Computed values

HfIrGe [P63mc], neutral Ir vacancy, 36-atom cell by HISS => density of states within about 0.4 eV of the Fermi energy 0.376 states/eV per atom
Zn₅La₄Ca [P4/mmm, tetragonal], (101) surface plane, 10.8 Å thick film by EV93 (remark: doubtful) => density of states within about 0.2 eV of the Fermi energy 1.002 states/eV per atom
Li2CaGe [Fm-3m] by r2SCAN+D3(BJ)-ATM => volume per atom 17.5 Å3/atom
Pb3CdSn2Se6 [P1], Li substituting for Pb (site 1 of 3), 1 in 6 by DFT-HSE06 (remark: doubtful: it includes the strain energy of another functional's geometry) => substitution energy E_sub -0.65 eV
Ba4La4SbAs3 [Amm2] by r2SCAN+SOC => volume per atom 34.9 Å3/atom
Nb₂Ta₄Si₂C₇P [Cm, monoclinic], intermediate pair configuration by r2SCAN+SOC => density of states within about 0.4 eV of the Fermi energy 0.333 states/eV per atom
HfSHBr [R3m, rhombohedral] by r2SCAN+D3(BJ) => electron effective mass 0.77 m_e
Cu₂CoSnSe₄ (copper cobalt tin selenide) [I4̄2m, tetragonal], vanadium incorporated on the tin sublattice, 1 out of 4 by DFT-PBEsol => substitution energy E_sub 0.11 eV